Computed values

Formula & Symmetry & System & Functional & Remark & Result \\
\hline
4H-SiC & P63mc & interstitial F next to interstitial O, 4H polytype, charge 0, spin 1/2, about Cs symmetry, nucleus: C with 1 O at 1.40 Å and 3 Si at 1.84 to 2.22 Å, with the most spin & r2SCAN on HSE06 geometries & this charge is never the stable one; in a test radical the isotropic part was over 25% off the all-electron value & ¹³C isotropic hyperfine parameter a_iso 163 MHz; b(¹³C) (where A∥ = a + 2b) 67.5 MHz \\
diamond (C) & - & C–C defect pair (C_i–C_i), charge -1, spin 1/2, about C1 symmetry, nucleus: C with 4 C at 1.50 to 1.55 Å, 2.54 Å from the atom with the most spin & PBEsol on HSE06 geometries & - & ¹³C isotropic hyperfine parameter a_iso 28.3 MHz; b(¹³C) (where A∥ = a + 2b) 2.24 MHz; net spin within the atom's Voronoi cell 0.022 electrons \\
α-quartz O2Si & No. 154 & H–C defect pair (H_i–C_Si), charge 0, spin 1/2, about C1 symmetry, nucleus: C with 3 O at 1.33 to 1.38 Å, part of the defect and with the most spin & HSE06 & this charge is never the stable one & ¹³C isotropic hyperfine parameter a_iso 478 MHz; b(¹³C) (where A∥ = a + 2b) 71.0 MHz; net spin within the atom's Voronoi cell 0.671 electrons; site-projected net spin of s character (PAW sphere) 0.073 electrons; net p-electron spin within the atom's projector augmented-wave sphere 0.348 electrons \\
wurtzite AlN & P63mc & C on N's site next to interstitial H, charge -1, spin 1/2, about Cs symmetry, nucleus: C with 1 H at 1.76 Å and 4 Al at 1.91 to 1.96 Å, part of the defect, 1.76 Å from the atom with the most spin & HSE06 & this charge is never the stable one & ¹³C isotropic hyperfine parameter a_iso 108 MHz; b(¹³C) (where A∥ = a + 2b) 22.9 MHz; net spin within the atom's Voronoi cell 0.243 electrons; site-projected net spin of s character (PAW sphere) 0.019 electrons; net p-electron spin within the atom's projector augmented-wave sphere 0.130 electrons \\
Si-I & - & H–C defect pair (H_i–C_Si), charge 0, spin 1/2, about C3v symmetry, nucleus: C with 1 H at 1.12 Å and 3 Si at 1.97 Å, part of the defect, 3.26 Å from the atom with the most spin & PBEsol on HSE06 geometries & - & ¹³C isotropic hyperfine parameter a_iso 81.3 MHz; b(¹³C) (where A∥ = a + 2b) 4.43 MHz; net spin within the atom's Voronoi cell 0.049 electrons \\
monoclinic HfO2 & No. 14 & N–C defect pair (N_O–C_O), charge +2, spin 1/2, on the O site with 3 Hf at a mean 2.08 Å and the O site with 3 Hf at a mean 2.08 Å, about C1 symmetry, nucleus: C with 1 N at 1.24 Å and 2 Hf at 2.27 to 2.38 Å, part of the defect and with the most spin & DD-PBE0 on HSE06 geometries & - & ¹³C isotropic hyperfine parameter a_iso 18.8 MHz; b(¹³C) (where A∥ = a + 2b) 40.2 MHz; net spin within the atom's Voronoi cell 0.413 electrons \\